Computed values

compound, symmetry, method, calculated band gap [eV]
Co2NiRh, "I-4, No. 82", r2SCAN, 0.0